Computed values

SiF4 on the clean bixbyite In2O3(111) surface, coverage 0.56 per nm², reacted: split into SiF3 (on O) and F (on In), 1 Si-F bond opened by rev-vdW-DF2//r²SCAN+rVV10 (remark: not checked against measurements; other products may be lower) => reactive adsorption energy from the gas (negative if exothermic) -1.57 eV
fluorinated hexagonal (wurtzite) ZnO(10-10) with a surface F density of 11.9 nm⁻², surface O atom (bonded to 2 Zn, and to Cl of the adsorbate; 1.6 Å below the adsorbate-free surface's top heavy atom) beside reacted ClF3 (split into ClF2 (on O and Zn) and F (on Zn)), at a coverage of 0.75/nm² by PBEsol ΔSCF on r²SCAN+rVV10 geometries (remark: its lab check passed, but had no case like this; the surface is metastable, as it has a lower form; other products may be lower; less sure, as electrons probably drifted into a level that the hole pulls down) => core-level O 1s binding energy (from the vacuum level of the adsorbate-free surface, calibrated to one measured line) 539.36 eV, core-level O 1s binding-energy shift (relative to the substrate's own line) 2.17 eV
an N dangling bond (backed by two Si) with Se in place of the N near the interface of Si3N4 on the polar faces of GaN, 5.4 Å into the amorphous Si3N4 from interface 1, the Ga face, (0001), of GaN against Si3N4 by r2SCAN (remark: one site in one model; a metastable level in HSE06; the same calculation in HSE06 missed its lab check) => transition level above valence band of GaN (+1/0) 0.68 eV
shorted FeCAP made of (111)-oriented Pca21 HfO2 and Ru(0001) electrodes, 6 cation planes thick, hcp Ru strained to fit the film, abrupt single-domain model, polarization counted from cubic fluorite, with 1/2 O added and 1/2 H added for each outermost cation at its top interface, polarized away from the top interface, at the interface that the polarization points away from by r²SCAN+rVV10 (remark: not checked against measurements) => areal density of O-H bonds 2.2 per nm², shortest length of O-H bonds 1.00 Å, mean length of O-H bonds 1.00 Å
amorphous InGaZnO_x (In/Ga/Zn molar ratio 2/3/1), O atom (bonded to 1 In, 2 Ga and 1 Zn; 3.79 Å from the defect) at interstitial H (charge +1; as a hydroxyl; nearest metals Zn at 2.5 Å, In at 2.7 Å, Zn at 2.7 Å, In at 2.8 Å and Ga at 3.1 Å) by r2SCAN (remark: such values missed their lab check; a learned potential made the glass; includes a lasting rearrangement of the glass) => quadrupole coupling C_Q of ¹⁷O -1.12 MHz, field-gradient asymmetry η 0.46
reaction Co(tmeda)Cl2* → CoCl2* + tmeda* on Co/Si-terminated CoSi(100) precovered with 14.1 Si per nm², 1.56 nm² cell, tmeda: tetramethylethylenediamine by harmonic transition-state theory on r²SCAN+rVV10//rev-vdW-DF2 (remark: the same calculation in rev-vdW-DF2 missed its lab check on clean surfaces' barriers; the surface itself rearranges; an adsorbed state may be short-lived; a lower path, on which other bonds change too, may exist; only an estimate, as no saddle converged; the slab's lower magnetic state isn't used; may be too fast, as any rise to the separated fragments isn't counted; further bonds break past the saddle) => log10 of the forward rate constant in s⁻¹ (200 °C) 2.8, log10 of the forward rate constant in s⁻¹ (300 °C) 4.7, log10 of the forward rate constant in s⁻¹ (400 °C) 6.1
thermal ALD of RuAl on Al/Ru-terminated RuAl(110) from Ru(CO)5, then AlH(CH3)2, doses: 10 Pa for 2 s then 100 Pa for 10 s, with 5 s purges by a mean-field microkinetic model on rev-vdW-DF2 (worse than guessing on published processes) (remark: this model missed its lab check; growth from the precursor alone may be false; the model has no sink for the precursor's carbon, so any that stays limits growth; saturation is unsure, as dense layers rebuild the surface; no growth of RuAl, with solid C favoured; that may be false, as this functional puts deposition too far uphill; not yet steady) => net Al growth per cycle (200 °C) 0.065 atoms/nm², net Ru growth per cycle (200 °C) 0.00 atoms/nm²
surface reaction CH3CH2I_ads → CH2CH2I_ads + H_ads on Ru(0001) with 4.9 × 10¹⁴ cm⁻² of preadsorbed I, lateral cell area: 1.02 nm² by rev-vdW-DF2 => C-H distance in the transition state (breaking bond) 1.61 Å, magnitude of the transition state's imaginary frequency (rigid slab) 792 cm-1, net Bader charge on the adsorbate in the transition state -0.13 e, zero-point correction to the forward barrier -0.18 eV
Si2CN4 (Aea2), Ag_C center by DD-RSH-CAM => zero phonon line (hole capture at charge -2) 3.90 eV, relaxation energy (hole capture at charge -2) 0.99 eV, mean phonon energy (hole capture at charge -2) 89 meV, classical barrier to nonradiative capture (hole capture at charge -2) 2.13 eV, emission peak if radiative (hole capture at charge -2) 2.91 eV, emission width at 300 K (hole capture at charge -2) 0.72 eV
a 5-atom Mg cluster on monolayer MoSe2, lowest form found, unreacted with the surface by PBEsol (remark: the same calculation in r2SCAN+rVV10 missed its lab check) => binding energy per atom against isolated adatoms (positive if bound) 0.45 eV, energy per atom relative to the bulk metal 0.84 eV, binding energy per atom against free atoms (positive if bound) 0.88 eV, energy to split into adsorbed clusters of 3 and 2 atoms 0.80 eV
N at the Σ9 (114)[1-10] symmetric tilt grain boundary in bcc W, interstitial occupancy, solute areal density of 2.35×10¹⁴ cm⁻² by PBEsol+SOC + Landauer transport (remark: the same calculation in r2SCAN missed its lab check on pure metals' clean boundaries; the functionals differ widely on the added resistance; may not be converged) => specific resistance added to the clean boundary's 0.040 fΩ m², specific resistance 1.63 fΩ m², mean electron reflection probability 56.9 %, Landauer conductance per area 0.3479 ×10¹⁵ S/m²
Ni2Si (Pnma), Br trapped at a vacancy of Ni, the lowest of the inequivalent Ni sites, Br next to 9 Ni and 1 Si, one Si atom moved from its own site to a site of Ni by r²SCAN+rVV10 on rescaled r²SCAN geometries (remark: not checked against measurements; the whole cell distorts with the interstitial, so it may depend much on the cell's size; the small cell strains the interstitial, raising its energy; includes the vacancy's move to another kind of site) => binding energy of interstitial Br to the vacancy (positive if they attract, without zero-point energy) 3.11 eV, binding energy of interstitial Br to the vacancy (positive if they attract, with zero-point energy from r2SCAN) 3.11 eV